HfSi31 (I-43m, No. 217); DFT-r2SCAN; modulus of elasticity in shear: 53 GPa; elastic modulus: 134 GPa
Ba2AgO2Cl (R-3m); r²SCAN+rVV10; modulus of elasticity in shear: 14 GPa; elastic modulus: 38 GPa
ZrCu2Zn (Fm-3m, No. 225); r²SCAN+rVV10; modulus of elasticity in shear: 52 GPa; elastic modulus: 138 GPa
fcc copper; DFT-r2SCAN; modulus of elasticity in shear: 58 GPa; elastic modulus: 155 GPa [expt.: shear modulus 48.3 GPa (293 K, 99.9% purity), Young's modulus 120 GPa (hard drawn)]
D022 titanium trialuminide; r²SCAN+rVV10; modulus of elasticity in shear: 99 GPa; elastic modulus: 231 GPa [expt.: shear modulus 93 GPa (tI8, polycrystal, average of single-crystal constants), Young's modulus 220 GPa (nanoindentation)]
Cu26Sb (Fm-3m); DFT-r2SCAN; modulus of elasticity in shear: 41 GPa; elastic modulus: 114 GPa
Ga27BiAs26 (F-43m, No. 216); DFT-PBEsol; modulus of elasticity in shear: 42 GPa; elastic modulus: 104 GPa
ZrIn3 (I4/mmm, No. 139); r²SCAN+rVV10; modulus of elasticity in shear: 57 GPa; elastic modulus: 141 GPa